DFT results

- C4MoSiW2 [#156], P3m1 order with 40% unlike pairs: PBEsol+DMFT largest persistent d-electron local moment in the paramagnet 0.220 Bohr magnetons, largest instantaneous d-shell magnetic moment 1.753 Bohr magnetons, quasiparticle mass enhancement 1.070
- Co7Mo6 mu phase, +1.6% uniaxial strain along [0001]: PBEsol+DMFT largest persistent d-electron local moment in the paramagnet 0.504 Bohr magnetons, largest instantaneous d-shell magnetic moment 1.804 Bohr magnetons, quasiparticle mass enhancement 1.429
- IrNi11 [P-62m]: PBEsol+DMFT largest persistent d-electron local moment in the paramagnet 0.366 Bohr magnetons, largest instantaneous d-shell magnetic moment 1.061 Bohr magnetons, quasiparticle mass enhancement 2.091
- MoAs [Cmcm]: PBEsol+DMFT largest persistent d-electron local moment in the paramagnet 0.146 Bohr magnetons, largest instantaneous d-shell magnetic moment 1.776 Bohr magnetons, quasiparticle mass enhancement 1.139
- Fe4GeHf5 [#123]: PBEsol+DMFT largest persistent d-electron local moment in the paramagnet 0.264 Bohr magnetons, largest instantaneous d-shell magnetic moment 1.690 Bohr magnetons, quasiparticle mass enhancement 1.246
- Co3Ti5 [#123], at 9 GPa: PBEsol+DMFT largest persistent d-electron local moment in the paramagnet 0.302 Bohr magnetons, largest instantaneous d-shell magnetic moment 1.649 Bohr magnetons, quasiparticle mass enhancement 1.398
- CaCs2Mn2Te4 [#12], +1.6% biaxial strain in the (010) plane: PBEsol+DMFT largest persistent d-electron local moment in the paramagnet 4.797 Bohr magnetons, largest instantaneous d-shell magnetic moment 4.819 Bohr magnetons
- PdGeS2Se [C2/m], -0.75% biaxial strain in the (010) plane: PBEsol+DMFT largest persistent d-electron local moment in the paramagnet 0.000 Bohr magnetons, largest instantaneous d-shell magnetic moment 0.813 Bohr magnetons
- Pt3PdFe4 [P4mm]: PBEsol+DMFT largest persistent d-electron local moment in the paramagnet 2.566 Bohr magnetons, largest instantaneous d-shell magnetic moment 2.804 Bohr magnetons
- BaO6RhSc [#163], -1% biaxial strain in the (0001) plane: PBEsol+DMFT largest persistent d-electron local moment in the paramagnet 0.617 Bohr magnetons, largest instantaneous d-shell magnetic moment 1.661 Bohr magnetons
- MnNi2Al [P4/mmm]: PBEsol+DMFT largest persistent d-electron local moment in the paramagnet 3.338 Bohr magnetons, largest instantaneous d-shell magnetic moment 3.521 Bohr magnetons
- Ga5LuNi [#123]: PBEsol+DMFT largest persistent d-electron local moment in the paramagnet 0.022 Bohr magnetons, largest instantaneous d-shell magnetic moment 0.984 Bohr magnetons, quasiparticle mass enhancement 1.047
- Ca2FeGe3Ir4 [#115]: PBEsol+DMFT largest persistent d-electron local moment in the paramagnet 2.459 Bohr magnetons, largest instantaneous d-shell magnetic moment 2.702 Bohr magnetons
- Co7Ni2 [#71]: PBEsol+DMFT largest persistent d-electron local moment in the paramagnet 0.953 Bohr magnetons, largest instantaneous d-shell magnetic moment 1.661 Bohr magnetons, quasiparticle mass enhancement 2.356
- Sr2Cu2Cr2TeS5 [Pm], on the lattice of Ba2Cu2Cr2TeS5: PBEsol+DMFT largest persistent d-electron local moment in the paramagnet 3.260 Bohr magnetons, largest instantaneous d-shell magnetic moment 3.454 Bohr magnetons
- CoMn [P4/mmm]: PBEsol+DMFT largest persistent d-electron local moment in the paramagnet 1.144 Bohr magnetons, largest instantaneous d-shell magnetic moment 2.317 Bohr magnetons, quasiparticle mass enhancement 2.277